| Crystal | Symmetry | Case | Method | Remark | Result |
|---|---|---|---|---|---|
| Au3Mo | I4/mmm | - | EAM (force field) | doubtful: it relaxed to a cell whose proportions differ from the given one's by over 8% | mean atomic volume 17.2 Å³ per atom |
| Ti2SSe3 | - | sheet, on the lattice of Sn2SSe3 | r²SCAN | - | mean distance to the closest neighbouring atom 2.498 angstrom; thickness between the outermost atoms 2.840 angstrom; mean distance between the titanium site and the 6 closest atoms 2.590 angstrom |
| Ni4Rh3PdAs2P2 | Amm2 | - | r²SCAN | - | DOS within ~0.4 eV of EF 0.346 states/eV per atom; total-energy difference E − E(ordered I4mm) -2.284 meV atom⁻¹ |
| Ni6CrAs | P4/mmm | keeping the CrNi6Sb lattice | PBEsol+DMFT | - | largest paramagnetic-state d-shell local moment at long times 3.332 μB; largest unscreened (instantaneous) d-shell local moment 3.635 μB |
| AlGaAs2 | P-4m2 | - | DFT-LDA | - | CBM effective mass 0.07 m_e |
| AlInTe2 | R-3m | - | r²SCAN | - | DOS within ~0.2 eV of EF 0.164 states/eV per atom; mean carrier speed at the Fermi energy 7.171 10⁵ m/s; relative total energy (I4/mcm phase taken as zero) 116.4 meV atom⁻¹ |
| BiPt6Cr | P4/mmm | - | MACE-MPA-0 (machine-learned potential) | - | mean atomic volume 16.6 Å³ per atom |
| MgZn4SSe4 | I-4m2 | - | PET-OMat-S (machine-learned potential) | - | mean atomic volume 23.5 Å³ per atom |